At the DFT-PBEsol level, a (100)-oriented surface of NiAg2Cu4 in I4mm, no. 107 (6.9 Å thick) shows a density of electronic states g(E) within roughly 0.2 eV on either side of the Fermi level of 0.510 states/eV per atom.
According to DFT (LDA), a (110)-oriented surface of ScAgZnAl in F-43m, no. 216 (4.5 Å thick) has a density of electronic states g(E) within roughly 0.2 eV on either side of the Fermi level of 0.986 states/eV per atom.
According to DFT-PBEsol, a (110) film of TiTa2Ru4Al (about 9 Å thick, with Ga for the outermost Al) has a density of electronic states g(E) within roughly 0.2 eV on either side of the Fermi level of 0.553 states/eV per atom.
According to DFT (r2SCAN), a (001)-oriented surface of MgZn2 in C2/c, no. 15 (4.8 Å thick) has a density of electronic states g(E) within roughly 0.2 eV on either side of the Fermi level of 0.424 states/eV per atom.
At the DFT (LDA) level, a (110)-oriented surface of AuNiSb in F-43m, no. 216 (4.2 Å thick) shows a density of electronic states g(E) within roughly 0.2 eV on either side of the Fermi level of 0.941 states/eV per atom.
At the hybrid DFT (HSE06) level, La2Ni2Ag in P4/mbm shows a density of electronic states g(E) within roughly 0.2 eV on either side of the Fermi level of 0.542 states/eV per atom.
At the DFT-PBEsol level, a (11-20) film of YHfP2 (about 8 Å thick (on the ordered crystal's own axes)) shows a density of electronic states g(E) within roughly 0.2 eV on either side of the Fermi level of 0.418 states/eV per atom.
At the DFT (r2SCAN) level, the (10-10) surface of BaAu5 in P6/mmm (8.0 Å film) shows a density of electronic states g(E) within roughly 0.2 eV on either side of the Fermi level of 0.608 states/eV per atom.
At the DFT-PBEsol level, a (11-20)-oriented surface of MgLa2VO6 in R-3, no. 148 (11.1 Å thick) shows a density of electronic states g(E) within roughly 0.2 eV on either side of the Fermi level of 0.368 states/eV per atom and a spin polarization ratio near the Fermi energy of 100 %.
At the HISS level, a (100)-oriented surface of SrFeCoSi2 in I-4m2, no. 119 (7.9 Å thick) shows a density of electronic states g(E) within roughly 0.2 eV on either side of the Fermi level of 0.169 states/eV per atom, a spin polarization ratio near the Fermi energy of 99.75 % and a maximum local spin moment of 2.501 μB.
At the HISS level, a (0001)-oriented surface of Zr3NO in R-3, no. 148 (20.8 Å thick) shows a density of electronic states g(E) within roughly 0.2 eV on either side of the Fermi level of 0.361 states/eV per atom.
At the DFT (r2SCAN) level, Ca2LaZn3 in P4/mmm, no. 123 shows a density of electronic states g(E) within roughly 0.2 eV on either side of the Fermi level of 0.757 states/eV per atom.
According to DFT (r2SCAN), a (001)-oriented surface of MgAgF4 in P21/c, no. 14 (8.1 Å thick) has a density of electronic states g(E) within roughly 0.2 eV on either side of the Fermi level of 0.728 states/eV per atom.
At the r2SCAN+SOC level, a (11-20)-oriented surface of LaPdAuAg in R3m, no. 160 (4.6 Å thick) shows a density of electronic states g(E) within roughly 0.2 eV on either side of the Fermi level of 0.442 states/eV per atom.
According to hybrid DFT (HSE06), a (100)-oriented surface of CaYZn4 in Immm, no. 71 (6.6 Å thick) has a density of electronic states g(E) within roughly 0.2 eV on either side of the Fermi level of 0.563 states/eV per atom.
At the hybrid DFT (HSE06) level, the (11-20) surface of Co3Ni in R-3m (7.3 Å film) shows a density of electronic states g(E) within roughly 0.2 eV on either side of the Fermi level of 0.192 states/eV per atom, a spin polarization ratio near the Fermi energy of 47.12 % and a maximum local spin moment of 2.203 μB.
At the DFT-PBEsol level, SrPd2In in P63/mmc shows a density of electronic states g(E) within roughly 0.2 eV on either side of the Fermi level of 0.474 states/eV per atom.
According to DFT (r2SCAN), a (001)-oriented film of IrRh2 (thickness ≈ 11 Å, Pt substituted for the outermost Ir) has a density of electronic states g(E) within roughly 0.2 eV on either side of the Fermi level of 1.265 states/eV per atom.
According to hybrid DFT (HSE06), a (001)-oriented surface of Pd2Au3Sn2 in C2/m, no. 12 (7.7 Å thick) has a density of electronic states g(E) within roughly 0.2 eV on either side of the Fermi level of 0.322 states/eV per atom.
According to DFT (LDA), a (101)-oriented surface of BaSr2In3 in P4/mmm, no. 123 (7.7 Å thick) has a density of electronic states g(E) within roughly 0.2 eV on either side of the Fermi level of 0.651 states/eV per atom.
At the hybrid DFT (HSE06) level, a (001)-oriented film of Y6Ru5Ag (~7 Å thick ({110} of the parent cubic lattice), outermost Ru replaced by Rh) (remark: doubtful) shows a density of electronic states g(E) within roughly 0.2 eV on either side of the Fermi level of 0.504 states/eV per atom.
According to DFT (r2SCAN), a (100)-oriented surface of Ni5Zn2As in I4/mmm, no. 139 (7.2 Å thick) (remark: doubtful) has a density of electronic states g(E) within roughly 0.2 eV on either side of the Fermi level of 0.823 states/eV per atom.
At the DFT (LDA) level, CaScTiPt2 in I-4m2, no. 119 shows a density of electronic states g(E) within roughly 0.2 eV on either side of the Fermi level of 0.868 states/eV per atom.
According to MS-PBEl, the (100) surface of YTiNbIr2 in I-4m2 (4.3 Å film) has a density of electronic states g(E) within roughly 0.2 eV on either side of the Fermi level of 0.843 states/eV per atom.
At the DFT (LDA) level, a (110)-oriented surface of Ca3Pd2As4 in C2/m, no. 12 (8.1 Å thick) shows a density of electronic states g(E) within roughly 0.2 eV on either side of the Fermi level of 0.371 states/eV per atom.
At the DFT (r2SCAN) level, a (100)-oriented surface of SrRhCoAs2 in I-4m2, no. 119 (3.9 Å thick) shows a density of electronic states g(E) within roughly 0.2 eV on either side of the Fermi level of 0.607 states/eV per atom, a spin polarization ratio near the Fermi energy of -23.20 % and a maximum local spin moment of 1.419 μB.
At the DFT-PBEsol level, GaAlNAs in P2221, no. 17 shows a density of electronic states g(E) within roughly 0.2 eV on either side of the Fermi level of 0.184 states/eV per atom, a Voigt–Reuss–Hill shear modulus of 45.47 GPa, an aggregate Young's modulus Y (VRH) of 119.6 GPa, a Poisson's ratio (Hill) of 0.315, a theoretical Vickers hardness (H_v, empirical model) of 6.866 GPa and a polycrystalline P-wave velocity of 5.909 km/s.
At the DFT-PBEsol level, a (100)-oriented surface of RuIr2Co in I4/mmm, no. 139 (3.7 Å thick) shows a density of electronic states g(E) within roughly 0.2 eV on either side of the Fermi level of 1.841 states/eV per atom.
According to DFT-PBEsol, the (110) surface of Zr2NbIn in P4/mmm (5.0 Å film) has a density of electronic states g(E) within roughly 0.2 eV on either side of the Fermi level of 1.224 states/eV per atom.
According to DFT-PBEsol, a (100)-oriented surface of Ta5Pt in C2/m, no. 12 (14.4 Å thick) has a density of electronic states g(E) within roughly 0.2 eV on either side of the Fermi level of 1.029 states/eV per atom.
At the DFT-PBEsol level, a (11-20)-oriented surface of BaSr2Ca4 in P3m1, no. 156 (8.0 Å thick) (remark: doubtful) shows a density of electronic states g(E) within roughly 0.2 eV on either side of the Fermi level of 1.454 states/eV per atom.
According to hybrid DFT (HSE06), the (110) surface of Y3ScIr4 in P4/mmm (11.6 Å film) (remark: doubtful) has a density of electronic states g(E) within roughly 0.2 eV on either side of the Fermi level of 0.666 states/eV per atom.